Relaxed structures from a DFT study of a Si vacancy near the interface of Al2O3 on 4H-SiC(0001)

They can include metastable forms and reference structures, such as a clean host or a free molecule. Learned potentials proposed many of the starting structures, and made any amorphous part.

A periodic cell (Al50C75H4O81Si74, charge +2), relaxed in r2SCAN:
284
Lattice="11.0974 0 0 -0.4268 11.0892 0 0.2194 0.2714 24.2736" pbc="T T T"
C 8.174 0.787 0.097
C 10.319 3.069 0.224
C 7.306 3.736 0.208
C 4.273 4.427 0.173
C 6.473 6.644 0.22
C 0.426 8.197 0.204
C 5.573 9.611 0.158
C 0.049 0.08 0.292
C 5.16 1.51 0.287
C 3.418 7.502 0.286
C 8.664 8.902 0.257
C 2.578 10.466 0.281
C 2.206 2.325 0.373
C 1.282 5.224 0.375
C 9.45 5.969 0.426
Si 6.474 0.253 0.731
Si 8.598 2.508 0.767
Si 5.601 3.259 0.818
Si 4.73 6.176 0.756
Si 6.879 8.389 0.769
Si 8.986 10.672 0.836
Si 0.452 1.829 0.874
Si 7.722 5.44 0.892
Si 1.69 7.006 0.861
Si 3.914 9.199 0.887
Si 0.862 9.883 0.876
Si 3.484 1.061 0.968
Si 2.628 4.045 0.991
Si 10.694 4.73 1.048
Si 9.904 7.689 0.979
C 6.461 0.288 2.645
C 8.591 2.508 2.727
C 5.598 3.25 2.749
C 4.728 6.208 2.707
C 6.891 8.434 2.713
C 3.476 1.045 2.827
C 0.491 1.792 2.778
C 2.61 4.014 2.843
C 7.722 5.466 2.789
C 1.741 6.961 2.78
C 9.869 7.699 2.841
C 3.887 9.197 2.782
C 0.902 9.916 2.778
C 9.008 10.662 2.756
C 10.705 4.731 2.886
Si 6.882 1.992 3.293
Si 5.175 7.927 3.346
Si 7.289 10.17 3.306
Si 4.366 10.907 3.348
Si 1.757 0.544 3.41
Si 9.871 1.296 3.381
Si 3.903 2.783 3.422
Si 8.981 4.226 3.425
Si 6.013 4.979 3.38
Si 3.036 5.75 3.409
Si 8.149 7.202 3.399
Si 2.177 8.688 3.406
Si 10.283 9.433 3.411
Si 0.902 3.504 3.454
Si 0.048 6.472 3.458
C 1.811 0.542 5.307
C 9.891 1.3 5.288
C 6.823 1.774 5.295
C 3.89 2.776 5.309
C 0.905 3.504 5.333
C 8.961 4.211 5.319
C 6.02 4.933 5.287
C 3.034 5.734 5.307
C 0.041 6.473 5.339
C 8.124 7.247 5.301
C 5.166 7.912 5.263
C 2.207 8.717 5.308
C 10.247 9.456 5.307
C 7.122 10.332 5.298
C 4.573 10.965 5.318
C 6.461 0.299 5.456
Si 3.539 1.052 5.914
Si 0.508 1.777 5.933
Si 8.561 2.454 5.916
Si 5.598 3.189 5.908
Si 2.608 4.01 5.935
Si 10.7 4.726 5.943
Si 7.707 5.486 5.923
Si 4.744 6.189 5.92
Si 1.765 6.969 5.943
Si 9.846 7.716 5.929
Si 6.82 8.484 5.905
Si 3.955 9.186 5.91
Si 0.895 9.924 5.931
Si 8.956 10.706 5.907
C 3.511 1.018 7.801
C 0.488 1.765 7.816
C 8.533 2.489 7.809
C 5.63 3.225 7.8
C 2.618 3.993 7.82
C 10.704 4.725 7.824
C 7.726 5.495 7.804
C 4.751 6.21 7.811
C 1.761 6.954 7.826
C 9.854 7.709 7.805
C 6.859 8.48 7.799
C 3.911 9.203 7.809
C 0.894 9.905 7.813
C 8.949 10.663 7.796
Si 10.282 2.989 8.442
Si 8.574 8.929 8.45
Si 10.71 11.135 8.444
Si 8.134 0.789 8.502
Si 5.163 1.554 8.496
Si 2.202 2.273 8.455
Si 7.309 3.783 8.467
Si 4.322 4.481 8.452
Si 1.325 5.219 8.464
Si 9.434 5.987 8.451
Si 6.448 6.71 8.464
Si 3.467 7.439 8.461
Si 0.466 8.173 8.457
Si 5.584 9.62 8.537
Si 2.599 10.406 8.46
C 5.175 1.545 10.328
C 10.261 2.979 10.317
C 4.326 4.482 10.341
C 9.45 6 10.316
C 6.46 6.709 10.342
C 0.476 8.157 10.344
C 8.567 8.937 10.321
C 10.715 11.112 10.32
C 8.104 0.779 10.357
C 2.198 2.271 10.355
C 7.313 3.799 10.375
C 1.325 5.199 10.364
C 3.453 7.442 10.352
C 5.579 9.654 10.39
C 2.601 10.416 10.355
Si 0.469 1.758 10.911
Si 8.545 2.516 10.921
Si 10.683 4.726 10.947
Si 8.995 10.646 10.932
Si 6.399 0.29 11.027
Si 3.47 1.049 10.98
Si 5.619 3.276 10.961
Si 2.619 3.998 10.964
Si 7.784 5.547 11.046
Si 4.76 6.219 10.958
Si 1.744 6.915 10.977
Si 9.855 7.717 10.974
Si 6.881 8.415 11.018
Si 3.856 9.159 10.981
Si 0.896 9.87 10.962
H 0.508 1.717 12.382
H 4.734 6.192 12.446
O 10.568 4.669 12.526
O 6.173 0.331 12.637
O 3.621 1.134 12.641
O 8.415 2.445 12.567
O 5.588 3.186 12.619
O 2.761 4.009 12.637
O 1.831 6.87 12.633
O 9.743 7.901 12.62
O 6.906 8.296 12.61
O 3.759 9.252 12.621
O 0.885 9.67 12.598
O 9.06 10.746 12.556
O 7.989 5.718 12.668
Al 4.244 10.819 13.515
Al 3.957 2.874 13.611
Al 8.112 7.44 13.58
Al 9.359 4.124 13.685
Al 1.99 8.479 13.705
Al 10.184 9.433 13.719
Al 9.572 1.051 13.777
Al 6.897 2.377 13.786
Al 2.552 5.431 13.95
O 10.33 2.632 14.128
O 10.52 11.137 14.389
O 7.962 1.036 14.613
O 5.128 1.926 14.644
O 7.739 3.785 14.596
O 8.699 8.926 14.622
O 2.712 10.163 14.6
O 3.925 4.392 14.739
O 2.874 7.095 14.733
O 2.075 1.755 14.827
O 0.461 8.729 14.782
Al 1.128 11.124 14.882
O 1.254 4.583 14.957
Al 0.71 2.84 15.053
O 9.759 5.256 15.052
O 5.166 10.438 15.138
O 7.614 6.835 15.243
Al 7.926 5.152 15.744
Al 6.69 11.176 15.785
Al 0.129 5.519 15.99
Al 3.835 9.618 16.08
Al 8.148 8.393 16.231
Al 4.751 1.396 16.274
Al 4.447 4.415 16.426
Al 2.846 7.174 16.497
O 10.973 2.4 16.619
Al 0.38 8.624 16.614
O 0.606 10.72 16.606
O 0.986 6.898 16.654
O 6.243 4.397 16.751
O 4.534 8.008 16.826
O 2.314 8.899 16.843
O 6.413 1.389 16.895
O 7.372 10.017 16.906
O 3.481 11.131 17.024
O 4.063 2.795 17.145
O 9.709 8.467 17.149
O 8.888 5.07 17.32
O 3.26 5.547 17.269
Al 0.243 0.971 17.582
O 0.345 4.711 17.635
Al 6.863 2.958 17.69
Al 10.043 3.576 17.745
O 7.298 7.448 17.718
Al 1.927 10.462 17.855
O 8.542 2.625 18.082
Al 5.634 7.78 18.203
O 1.861 1.12 18.385
Al 1.877 5.186 18.409
Al 8.652 6.484 18.364
O 9.668 11.214 18.542
Al 3.29 2.141 18.591
O 0.582 9.087 18.609
Al 7.12 10.314 18.688
O 5.544 9.482 18.89
Al 9.899 9.091 18.97
O 10.655 2.596 19.209
O 2.386 3.579 19.209
O 6.172 3.461 19.35
O 2.698 10.002 19.348
Al 9.158 1.458 19.391
O 9.829 7.251 19.424
O 4.608 1.194 19.473
O 5.361 6.455 19.505
O 7.374 0.816 19.558
O 8.188 9.303 19.612
O 1.69 6.449 19.68
Al 4.308 10.476 19.666
O 8.142 5.512 19.77
Al 1.78 8.428 19.826
Al 6.481 5.116 19.935
Al 1.022 2.839 20.106
Al 5.936 2.044 20.44
O 3.375 8.13 20.612
Al 9.438 6.292 20.921
O 1.526 1.368 21.042
Al 4.425 6.885 21.036
O 10.207 9.697 20.96
O 9.632 1.165 21.191
O 0.677 4.18 21.183
Al 1.506 5.817 21.419
Al 8.516 9.183 21.401
O 4.508 10.335 21.433
Al 11.168 0.261 21.482
O 1.366 9.106 21.516
O 4.431 2.56 21.598
O 3.421 5.474 21.602
O 11.026 6.846 21.74
O 8.284 7.396 21.718
O 7.21 2.339 21.788
O 6.443 5.142 21.78
O 5.721 7.872 21.848
O 9.252 4.691 22.021
Al 3.026 9.332 22.033
O 7.27 10.358 21.964
Al 2.997 1.44 22.113
Al 8.269 0.942 22.351
Al 7.66 3.957 22.505
Al -0.009 8.531 22.511
Al 5.751 9.592 22.462
Al 3.944 4.066 22.6
Al 6.88 6.781 22.557
Al 10.846 4.198 22.726
O 2.756 10.963 23.039
O 0.381 0.354 23.144
O 3.516 8.056 23.139
O 9.362 9.149 23.122
O 2.614 2.812 23.177
O 1.228 5.25 23.222
H 5.332 1.795 23.467
H 9.725 6.286 23.612

A periodic cell (Al50C75H4O81Si74, charge +2), relaxed in r2SCAN:
284
Lattice="11.0974 0 0 -0.4268 11.0892 0 0.2194 0.2714 24.2736" pbc="T T T"
C 8.18 0.771 0.132
C 10.32 3.056 0.24
C 7.314 3.721 0.22
C 4.288 4.415 0.194
C 6.485 6.633 0.223
C 0.442 8.191 0.199
C 5.589 9.605 0.195
C 0.064 0.071 0.298
C 3.436 7.509 0.314
C 8.677 8.889 0.261
C 2.594 10.465 0.3
C 5.186 1.49 0.353
C 2.22 2.317 0.392
C 1.292 5.218 0.38
C 9.461 5.957 0.423
Si 6.5 0.231 0.799
Si 8.597 2.496 0.799
Si 4.742 6.171 0.768
Si 6.896 8.374 0.768
Si 9.003 10.657 0.84
Si 0.46 1.821 0.884
Si 5.615 3.248 0.856
Si 7.733 5.425 0.892
Si 1.703 7.002 0.865
Si 3.928 9.207 0.927
Si 0.881 9.875 0.876
Si 3.497 1.053 1.004
Si 2.637 4.04 1.002
Si 9.923 7.675 0.971
Si 10.704 4.721 1.052
C 4.742 6.212 2.717
C 6.918 8.399 2.72
C 6.501 0.254 2.771
C 0.492 1.784 2.788
C 8.578 2.489 2.766
C 5.607 3.239 2.783
C 7.734 5.445 2.785
C 1.757 6.961 2.781
C 9.893 7.683 2.832
C 3.911 9.219 2.825
C 0.928 9.911 2.776
C 9.047 10.642 2.767
C 3.491 1.044 2.861
C 2.614 4.017 2.855
C 10.711 4.721 2.889
Si 7.357 10.106 3.304
Si 1.763 0.542 3.417
Si 9.869 1.286 3.392
Si 6.867 1.974 3.412
Si 3.903 2.789 3.442
Si 8.989 4.209 3.434
Si 6.023 4.978 3.386
Si 3.047 5.753 3.414
Si 8.183 7.165 3.389
Si 5.19 7.936 3.356
Si 2.201 8.686 3.416
Si 10.327 9.407 3.402
Si 0.906 3.498 3.459
Si 0.069 6.458 3.457
Si 4.389 10.929 3.463
C 1.769 0.545 5.309
C 9.83 1.259 5.291
C 3.879 2.795 5.328
C 0.895 3.496 5.337
C 8.971 4.197 5.321
C 6.024 4.981 5.288
C 3.051 5.754 5.309
C 0.068 6.455 5.335
C 8.185 7.186 5.282
C 5.213 7.984 5.265
C 2.228 8.716 5.31
C 10.316 9.405 5.29
C 6.772 1.827 5.397
C 4.522 11.02 5.412
Si 0.472 1.775 5.946
Si 2.597 4.03 5.949
Si 7.725 5.465 5.933
Si 4.753 6.234 5.932
Si 9.888 7.683 5.933
Si 6.925 8.397 5.899
Si 0.926 9.915 5.941
Si 9.06 10.617 5.909
Si 3.446 1.096 5.958
Si 8.536 2.472 5.965
Si 5.559 3.288 5.955
Si 10.704 4.722 5.953
Si 1.777 6.975 5.953
Si 3.943 9.218 5.957
C 6.129 0.62 6.086
C 6.395 0.361 7.559
C 3.439 1.067 7.816
C 0.461 1.786 7.817
C 8.561 2.546 7.822
C 5.592 3.303 7.817
C 2.602 4.022 7.828
C 10.705 4.746 7.828
C 7.725 5.509 7.803
C 4.74 6.25 7.808
C 1.753 6.966 7.83
C 9.858 7.716 7.8
C 6.874 8.489 7.761
C 3.87 9.192 7.819
C 0.892 9.916 7.812
C 8.964 10.662 7.766
Si 8.106 0.824 8.375
Si 5.125 1.599 8.424
Si 6.446 6.733 8.445
Si 8.575 8.941 8.438
Si 5.57 9.706 8.392
Si 10.711 11.147 8.432
Si 2.166 2.302 8.464
Si 10.274 3.02 8.451
Si 7.299 3.807 8.473
Si 4.306 4.53 8.46
Si 1.315 5.243 8.473
Si 9.432 6 8.454
Si 3.452 7.466 8.466
Si 0.465 8.188 8.461
Si 2.587 10.43 8.463
C 8.088 0.796 10.271
C 5.167 1.568 10.275
C 10.257 3.001 10.322
C 4.313 4.515 10.344
C 9.442 6.019 10.316
C 6.45 6.74 10.317
C 0.468 8.178 10.344
C 8.563 8.955 10.298
C 5.581 9.7 10.295
C 2.591 10.441 10.35
C 10.707 11.13 10.307
C 2.183 2.299 10.36
C 7.306 3.823 10.374
C 1.312 5.224 10.372
C 3.445 7.467 10.352
Si 0.458 1.774 10.911
Si 8.535 2.516 10.891
Si 5.608 3.291 10.934
Si 3.877 9.195 10.941
Si 8.973 10.674 10.893
Si 6.396 0.316 10.959
Si 3.471 1.076 10.958
Si 2.608 4.024 10.965
Si 10.67 4.745 10.954
Si 7.766 5.577 11.035
Si 4.755 6.251 10.954
Si 1.739 6.941 10.977
Si 9.842 7.74 10.966
Si 6.86 8.46 10.972
Si 0.89 9.892 10.96
H 0.494 1.711 12.381
H 4.748 6.227 12.442
O 8.417 2.42 12.542
O 10.545 4.688 12.533
O 9.04 10.762 12.519
O 6.188 0.371 12.585
O 3.63 1.16 12.622
O 5.587 3.195 12.594
O 2.759 4.026 12.637
O 1.816 6.892 12.633
O 9.72 7.922 12.611
O 6.882 8.346 12.569
O 3.808 9.291 12.58
O 0.881 9.688 12.596
O 7.942 5.77 12.652
Al 4.267 10.836 13.475
Al 3.985 2.891 13.58
Al 8.064 7.463 13.552
Al 9.556 1.047 13.749
Al 6.897 2.357 13.747
Al 9.369 4.103 13.697
Al 1.966 8.475 13.705
Al 10.15 9.433 13.705
Al 2.547 5.419 13.956
O 10.329 2.619 14.128
O 10.488 11.124 14.383
O 7.956 1.032 14.603
O 5.131 1.926 14.624
O 7.735 3.781 14.566
O 8.661 8.938 14.61
O 2.705 10.133 14.577
O 3.927 4.387 14.735
O 2.864 7.083 14.73
O 2.05 1.711 14.842
O 0.439 8.731 14.773
Al 1.105 11.085 14.861
O 1.252 4.561 14.963
Al 0.706 2.813 15.06
O 9.756 5.236 15.063
O 5.161 10.447 15.117
O 7.608 6.832 15.231
Al 7.922 5.144 15.727
Al 6.688 11.171 15.776
Al 0.128 5.501 15.992
Al 3.826 9.61 16.05
Al 8.139 8.386 16.222
Al 4.745 1.383 16.25
Al 4.443 4.4 16.422
Al 2.84 7.165 16.494
O 10.965 2.384 16.631
O 0.976 6.889 16.646
Al 0.371 8.615 16.604
O 0.594 10.691 16.6
O 6.238 4.381 16.745
O 4.53 8.002 16.817
O 2.307 8.887 16.828
O 6.403 1.379 16.889
O 7.361 10.01 16.905
O 3.475 11.119 17.006
O 4.055 2.778 17.135
O 9.701 8.463 17.142
O 8.871 5.051 17.32
O 3.255 5.535 17.266
Al 0.239 0.942 17.569
O 0.337 4.7 17.641
Al 6.859 2.945 17.684
O 7.295 7.437 17.715
Al 10.035 3.562 17.752
Al 1.928 10.44 17.843
O 8.535 2.605 18.086
Al 5.631 7.772 18.193
O 1.854 1.093 18.383
Al 1.875 5.169 18.407
Al 8.644 6.466 18.361
O 9.666 11.206 18.549
Al 3.283 2.118 18.579
O 0.58 9.073 18.615
Al 7.117 10.304 18.686
O 5.545 9.466 18.897
Al 9.895 9.075 18.964
O 10.64 2.6 19.233
O 2.382 3.557 19.205
O 2.716 9.965 19.327
Al 9.157 1.447 19.401
O 6.172 3.447 19.353
O 9.824 7.238 19.417
O 4.6 1.181 19.48
O 5.36 6.445 19.505
O 7.366 0.803 19.568
O 8.186 9.296 19.615
O 1.698 6.43 19.68
Al 4.312 10.465 19.668
O 8.141 5.502 19.776
Al 1.779 8.422 19.833
Al 6.48 5.102 19.937
Al 1.02 2.827 20.111
Al 5.94 2.028 20.442
O 3.353 8.106 20.654
Al 9.444 6.283 20.919
Al 4.431 6.873 21.034
O 10.204 9.679 20.967
O 1.533 1.358 21.051
O 9.63 1.14 21.206
O 0.688 4.167 21.195
Al 1.516 5.803 21.421
Al 8.511 9.174 21.403
O 4.508 10.321 21.438
Al 11.175 0.243 21.486
O 1.367 9.138 21.521
O 4.447 2.546 21.618
O 3.433 5.464 21.619
O -0.058 6.846 21.732
O 8.292 7.386 21.723
O 7.217 2.324 21.802
O 6.447 5.127 21.786
O 5.724 7.859 21.853
O 9.258 4.682 22.029
O 7.264 10.341 21.985
Al 3.006 1.437 22.125
Al 3.026 9.333 22.052
Al 8.268 0.925 22.37
Al 7.666 3.942 22.513
Al -0.006 8.531 22.503
Al 5.741 9.577 22.485
Al 3.964 4.055 22.616
Al 6.886 6.768 22.557
Al 10.85 4.184 22.734
O 9.368 9.143 23.127
O 2.778 10.967 23.061
O 0.386 0.348 23.15
O 2.629 2.804 23.196
O 1.227 5.244 23.229
O 3.556 8.097 23.175
H 5.382 1.744 23.53
H 9.736 6.272 23.609

A periodic cell (Al50C75H4O81Si74), relaxed in r2SCAN:
284
Lattice="11.0974 0 0 -0.4268 11.0892 0 0.2194 0.2714 24.2736" pbc="T T T"
C 8.179 0.787 0.113
C 10.334 3.071 0.211
C 7.317 3.737 0.204
C 4.282 4.432 0.169
C 6.484 6.646 0.217
C 0.44 8.198 0.207
C 5.585 9.62 0.174
C 0.064 0.082 0.284
C 5.176 1.508 0.309
C 3.431 7.508 0.285
C 8.679 8.905 0.254
C 2.591 10.469 0.289
C 2.219 2.327 0.378
C 1.296 5.229 0.374
C 9.461 5.971 0.423
Si 6.485 0.256 0.796
Si 8.614 2.512 0.778
Si 5.609 3.262 0.832
Si 4.741 6.181 0.766
Si 6.89 8.391 0.782
Si 9.006 10.676 0.842
Si 0.465 1.832 0.88
Si 7.731 5.44 0.898
Si 1.705 7.008 0.87
Si 3.928 9.203 0.909
Si 0.877 9.889 0.885
Si 3.499 1.063 0.988
Si 2.641 4.048 1
Si 10.708 4.732 1.048
Si 9.915 7.691 0.986
C 6.479 0.291 2.727
C 8.618 2.515 2.701
C 5.602 3.261 2.735
C 4.738 6.217 2.708
C 6.905 8.43 2.701
C 9.039 10.667 2.734
C 3.486 1.049 2.834
C 0.504 1.797 2.774
C 2.623 4.018 2.847
C 7.733 5.464 2.785
C 1.753 6.962 2.778
C 9.882 7.701 2.84
C 3.9 9.201 2.787
C 0.922 9.918 2.777
C 10.722 4.736 2.878
Si 1.768 0.551 3.421
Si 9.879 1.298 3.379
Si 6.913 2.028 3.355
Si 3.919 2.78 3.436
Si 8.998 4.227 3.425
Si 6.02 4.982 3.385
Si 3.049 5.752 3.416
Si 8.158 7.202 3.403
Si 5.189 7.94 3.36
Si 2.195 8.687 3.417
Si 10.303 9.437 3.414
Si 7.335 10.161 3.366
Si 4.37 10.908 3.447
Si 0.915 3.506 3.458
Si 0.061 6.473 3.459
C 6.945 2.183 5.19
C 7.445 10.053 5.207
C 1.756 0.551 5.312
C 9.885 1.303 5.282
C 3.898 2.769 5.321
C 0.914 3.508 5.335
C 9.017 4.255 5.314
C 6.015 4.984 5.287
C 3.041 5.734 5.312
C 0.055 6.47 5.336
C 8.152 7.208 5.298
C 5.171 7.933 5.275
C 2.184 8.673 5.312
C 10.312 9.434 5.303
C 4.189 10.854 5.308
Si 0.482 1.786 5.939
Si 8.583 2.508 5.919
Si 5.609 3.23 5.925
Si 2.619 4.005 5.942
Si 10.723 4.74 5.947
Si 7.72 5.473 5.925
Si 4.744 6.217 5.932
Si 9.861 7.71 5.928
Si 6.853 8.454 5.933
Si 0.917 9.914 5.938
Si 9.016 10.677 5.918
Si 3.474 1.05 5.957
Si 1.76 6.953 5.951
Si 3.903 9.163 5.956
C 3.435 1.042 7.83
C 0.468 1.773 7.823
C 8.56 2.511 7.807
C 5.6 3.256 7.81
C 2.606 3.996 7.829
C 10.708 4.729 7.829
C 7.725 5.476 7.807
C 4.738 6.213 7.823
C 1.746 6.939 7.835
C 9.853 7.703 7.806
C 6.857 8.427 7.816
C 3.866 9.149 7.842
C 0.899 9.899 7.823
C 8.998 10.653 7.799
C 6.389 0.267 7.986
Si 8.128 0.779 8.403
Si 5.137 1.54 8.428
Si 10.27 2.995 8.438
Si 4.317 4.486 8.447
Si 9.429 5.98 8.446
Si 8.564 8.927 8.44
Si 10.712 11.129 8.438
Si 2.171 2.274 8.461
Si 7.3 3.765 8.454
Si 1.318 5.216 8.465
Si 6.449 6.696 8.463
Si 3.448 7.43 8.472
Si 0.462 8.171 8.456
Si 5.566 9.624 8.474
Si 2.596 10.403 8.467
C 8.1 0.772 10.325
C 5.152 1.549 10.313
C 10.254 2.98 10.321
C 4.314 4.48 10.343
C 9.444 5.994 10.318
C 8.558 8.929 10.32
C 10.712 11.111 10.321
C 2.178 2.275 10.37
C 7.307 3.788 10.372
C 1.315 5.197 10.37
C 6.455 6.691 10.352
C 3.439 7.427 10.369
C 0.47 8.156 10.351
C 5.565 9.63 10.392
C 2.595 10.415 10.371
Si 0.455 1.756 10.912
Si 8.536 2.494 10.895
Si 5.607 3.262 10.933
Si 10.678 4.721 10.946
Si 8.981 10.648 10.908
Si 6.383 0.283 10.977
Si 3.466 1.059 10.972
Si 2.61 3.997 10.959
Si 7.778 5.529 11.04
Si 4.751 6.208 10.961
Si 1.734 6.909 10.978
Si 9.845 7.715 10.965
Si 6.862 8.408 11.011
Si 3.856 9.149 10.976
Si 0.89 9.876 10.958
H 0.477 1.707 12.386
O 10.581 4.668 12.53
H 4.722 6.178 12.453
O 9.054 10.738 12.542
O 6.164 0.336 12.612
O 3.617 1.149 12.648
O 8.415 2.425 12.557
O 5.596 3.192 12.605
O 2.762 4.015 12.639
O 1.815 6.865 12.643
O 9.738 7.893 12.62
O 6.905 8.272 12.609
O 3.73 9.242 12.63
O 0.869 9.682 12.604
O 8.008 5.685 12.675
Al 4.238 10.826 13.485
Al 3.995 2.901 13.574
Al 8.115 7.427 13.568
Al 9.555 1.06 13.745
Al 9.342 4.136 13.66
Al 2.001 8.49 13.682
Al 10.165 9.441 13.693
Al 6.896 2.365 13.757
Al 2.542 5.434 13.933
O 10.307 2.64 14.135
O 10.481 11.136 14.4
O 7.953 1.032 14.606
O 5.131 1.949 14.641
O 7.73 3.776 14.592
O 8.696 8.914 14.621
O 2.706 10.161 14.605
O 3.926 4.402 14.734
O 2.873 7.096 14.732
O 0.462 8.757 14.778
O 2.03 1.714 14.867
Al 1.094 11.086 14.869
Al 0.691 2.826 15.049
O 1.252 4.572 14.961
O 9.752 5.256 15.048
O 5.151 10.457 15.136
O 7.608 6.828 15.242
Al 7.926 5.143 15.734
Al 6.682 11.181 15.779
Al 0.126 5.511 15.981
Al 3.82 9.624 16.068
Al 8.143 8.39 16.224
Al 4.74 1.39 16.255
Al 4.438 4.409 16.418
Al 2.838 7.174 16.49
O 10.953 2.403 16.63
O 0.974 6.9 16.639
Al 0.37 8.627 16.604
O 0.585 10.695 16.61
O 6.232 4.394 16.756
O 4.529 8.011 16.824
O 2.309 8.895 16.848
O 6.4 1.387 16.896
O 7.364 10.018 16.9
O 3.47 11.132 17.025
O 4.053 2.79 17.138
O 9.7 8.465 17.153
O 8.882 5.071 17.317
O 3.252 5.546 17.266
Al 0.23 0.958 17.561
O 0.338 4.716 17.637
Al 6.848 2.954 17.692
O 7.29 7.449 17.716
Al 10.033 3.579 17.751
Al 1.917 10.455 17.854
O 8.527 2.631 18.088
Al 5.627 7.784 18.203
O 1.843 1.114 18.375
Al 1.873 5.184 18.408
Al 8.646 6.485 18.36
O 9.654 11.23 18.537
Al 3.278 2.129 18.58
O 0.58 9.082 18.615
Al 7.121 10.316 18.684
O 5.541 9.486 18.886
Al 9.899 9.085 18.98
O 10.634 2.621 19.23
O 2.378 3.572 19.199
O 2.696 10.006 19.347
Al 9.149 1.466 19.4
O 6.161 3.464 19.354
O 9.828 7.245 19.421
O 4.601 1.195 19.472
O 5.359 6.463 19.511
O 7.368 0.815 19.554
O 8.183 9.299 19.61
O 1.694 6.449 19.677
Al 4.308 10.478 19.67
O 8.137 5.514 19.764
Al 1.781 8.431 19.832
Al 6.477 5.12 19.94
Al 1.015 2.844 20.108
Al 5.922 2.051 20.452
O 3.377 8.134 20.613
Al 9.441 6.291 20.922
O 10.206 9.708 20.933
O 1.526 1.373 21.034
Al 4.43 6.896 21.054
O 9.625 1.164 21.199
O 0.686 4.189 21.182
Al 1.516 5.821 21.424
Al 8.522 9.188 21.405
O 4.517 10.333 21.433
Al 11.165 0.264 21.482
O 1.368 9.109 21.52
O 4.43 2.56 21.601
O 3.429 5.474 21.595
O 11.033 6.852 21.732
O 8.288 7.398 21.713
O 7.213 2.343 21.785
O 6.45 5.147 21.778
O 5.733 7.882 21.849
O 9.26 4.695 22.011
Al 3.029 9.339 22.045
O 7.274 10.361 21.965
Al 2.989 1.444 22.126
Al 8.265 0.945 22.375
Al 7.667 3.96 22.513
Al 0.005 8.526 22.533
Al 5.757 9.601 22.483
Al 3.946 4.069 22.612
Al 6.888 6.786 22.565
Al 10.856 4.207 22.73
O 2.769 10.966 23.038
O 0.412 0.354 23.134
O 3.527 8.052 23.132
O 9.379 9.152 23.11
O 2.613 2.821 23.176
O 1.241 5.263 23.216
H 5.367 1.765 23.489
H 9.732 6.29 23.609
